Calculated properties

V2H [I41/amd], neutral O interstitial, 24-atom cell; DFT-PBE; DOS within ~0.4 eV of EF 0.601 states/eV per atom
hexagonal FeCo3 [P-6m2, #187]; DFT (r2SCAN); net spin moment 2.0 μB/atom
orthorhombic lanthanum gallate(001) surface [Pnma, #62], slab thickness = 5.5 Å; DFT-PBEsol; electron affinity χ 2.9 eV
orthorhombic MnCoSi [Pnma], (010) surface, 5.4 Å film; DFT-PBEsol; net spin moment 1.3 μB/atom
trigonal Ge2As2Te5 [P-3m1, #164], neutral missing arsenic atom, 36-atom supercell, elemental reference states; MACE-MPA-0 (machine-learned potential) (remark: doubtful: it includes the strain energy of another functional's geometry); E_f 0.2 eV
tetragonal LiFeP [P4/nmm, #129], selenium-for-phosphorus substitution, sublattice concentration 1/8; MACE-MPA-0 (machine-learned potential); energy of substitution 0.4 eV
CaN2 [I4/mmm], (100) surface, 7.1 Å film; DFT (LDA) (remark: doubtful: it includes the strain energy of another functional's geometry); surface energy σ 0.8 J m⁻²
orthorhombic Zr3CN2(010) surface [Immm, #71], slab thickness = 4.6 Å; DFT (r2SCAN); DOS within ~0.2 eV of EF 0.453 states/eV per atom
diamond-cubic Ge [Fd-3m], (110) surface, 6.0 Å film, hydrogen-capped; DFT-PBEsol; electron affinity χ 3.4 eV
nitratine (sodium nitrate), mercury-for-sodium substitution, sublattice concentration 1/8; PBE+D3; total spin moment ms of the cell 1 Bohr magnetons; largest atomic spin magnetic moment 0.436 Bohr magnetons
tetragonal silver perrhenate(001) surface [I41/a, #88], slab thickness = 11.6 Å; DFT (r2SCAN); electron affinity χ 4.9 eV
SnGeSTe [Cm], (010) surface, 4.2 Å film; DFT-PBE; electron affinity χ 3.8 eV
tetragonal ordered K0.5Na0.5LiSe [P4mm, #99], neutral missing selenium atom (site 2 of 2), 24 atoms/cell; HSEsol; calculated widest DOS gap near the Fermi level EF 1.585 eV; calculated HOMO-LUMO energy gap ΔEHL 0.879 eV
rhombohedral ordered In0.5Al0.5P(11-20) surface [R3m, #160], slab thickness = 9.9 Å; hybrid DFT (HSE06); ionisation energy 5.9 eV
Ti2VSnS4Se4, sheet; DFT-PBEsol; mean NN distance 2.449 angstrom; thickness between the outermost atoms 3.184 angstrom; a 7.008 angstrom; cell length b 12.01 angstrom; average bond length from Sn to its 6 closest atoms 2.623 angstrom; average bond length from V to its 6 closest atoms 2.463 angstrom
SnSiGe2 [P63mc]; DFT-PBEsol; atomic volume 25 Å^3/atom
hexagonal ordered Sn1.5Ge1.5N4 [P-6, #174]; SevenNet-l3i5 (machine-learned potential); single-crystal elastic constant C44 43.86 GPa
hexagonal ordered Hf0.25Zr0.75 [P-6m2, #187]; DFT-PBEsol; a 3.180 angstrom; cell length c 10.17 angstrom; density 8.431 g/cm^3; mean NN distance 3.127 angstrom; min. internuclear distance 3.118 angstrom
tetragonal lithium aluminate(001) surface [P41212, #92], slab thickness = 9.4 Å; DFT (LDA); electron affinity χ 2.8 eV
tetragonal titanium dioxide [I4/m, #87], niobium-for-titanium substitution, sublattice concentration 1/12; DFT-PBEsol; a 8.661 angstrom; cell length c 3.798 angstrom; ⟨dNN⟩ (dopant site, 4-fold coordination) 1.901 angstrom; volumetric strain based on volume per atom 0.906 %
Al2GaP2As [Imm2], (010) surface, 17.6 Å film; PET-OMat-S (machine-learned potential); surface energy σ 0.9 J m⁻²
monoclinic ordered Sn0.25Ge0.75S0.25Se0.75 [Pm, #6], neutral missing selenium atom (site 3 of 3), 32 atoms/cell; PBE0; calculated widest DOS gap near the Fermi level EF 1.444 eV; calculated HOMO-LUMO energy gap ΔEHL 1.444 eV
trigonal Al6As5Sb [P3m1, #156], germanium-for-arsenic substitution (site 2 of 5), with 20% germanium; RPBE (remark: doubtful); total spin moment ms of the cell 0.130 Bohr magnetons; largest atomic spin magnetic moment 0.080 Bohr magnetons
TiAl4, (001) film, about 10 Å thick ({310} on the underlying cubic axes), with Pt for the outermost Al; PBE+rVV10L; DOS within ~0.2 eV of EF 0.769 states/eV per atom